{"compound": "RuCoNiSi6", "space_group": "Imm2", "method": "PET-OMat-S (machine-learned potential)", "lowest zone-centre optic mode frequency (negative when imaginary) [cm⁻¹]": 115.7}
{"compound": "ordered Mg0.25Zn0.75O", "space_group": "P-4m2", "method": "PBEsol", "lowest zone-centre optic mode frequency (negative when imaginary) [cm⁻¹]": 101.1}
{"compound": "TiSi3C4", "space_group": "P3m1", "method": "SevenNet-0 (machine-learned potential)", "lowest zone-centre optic mode frequency (negative when imaginary) [cm⁻¹]": 109.8}
{"compound": "AgO", "space_group": "P42/mmc", "system": "(001)-plane biaxial strain: +0.75%", "method": "r²SCAN", "lowest zone-centre optic mode frequency (negative when imaginary) [cm⁻¹]": 116.9}
{"compound": "Mn3Ga", "space_group": "Pm-3n", "method": "PET-OMat-S (machine-learned potential)", "lowest zone-centre optic mode frequency (negative when imaginary) [cm⁻¹]": 119.6}
{"compound": "ordered PtSb0.5As0.5", "space_group": "P-6m2", "method": "PBEsol", "lowest zone-centre optic mode frequency (negative when imaginary) [cm⁻¹]": 51.03}
{"compound": "ScBN2", "space_group": "P3m1", "method": "PET-MAD-S 1.6 (machine-learned potential)", "lowest zone-centre optic mode frequency (negative when imaginary) [cm⁻¹]": -170.9}
{"compound": "ordered Zn0.5Hg0.5S", "space_group": "P-4m2", "system": "uniaxial strain ε = +0.75% along [100]", "method": "PBEsol", "lowest zone-centre optic mode frequency (negative when imaginary) [cm⁻¹]": 42.45}
{"compound": "Ga4AsBi3", "space_group": "Amm2", "system": "on the lattice of Ga4AsSb3", "method": "PBE", "lowest zone-centre optic mode frequency (negative when imaginary) [cm⁻¹]": 11.67}
{"compound": "YScSi2O7", "space_group": "C2", "method": "PBEsol", "lowest zone-centre optic mode frequency (negative when imaginary) [cm⁻¹]": 124.8, "direction-averaged optical dielectric constant": 3.464, "zero-frequency electronic refractive index (directional average)": 1.861}
{"compound": "ordered Ga0.5Al0.5Bi", "space_group": "Cm", "method": "MACE-MPA-0 (machine-learned potential)", "lowest zone-centre optic mode frequency (negative when imaginary) [cm⁻¹]": 33.81}
{"compound": "CdSO4", "space_group": "I-4", "method": "PBEsol", "lowest zone-centre optic mode frequency (negative when imaginary) [cm⁻¹]": 69.65, "direction-averaged optical dielectric constant": 2.399, "zero-frequency electronic refractive index (directional average)": 1.549, "linear birefringence (e-ray index minus o-ray index)": 0.010}